a-InGaZnO4 cooled at a rate of 3 × 10¹² K/s, Ga atom (bonded to 4 O at 1.82 to 1.88 Å), defect-free, quenched sample 7; r2SCAN (remark: such values missed their lab check; a learned potential made the glass); ⁷¹Ga quadrupolar coupling constant C_Q 23.9 MHz; η (EFG) 0.16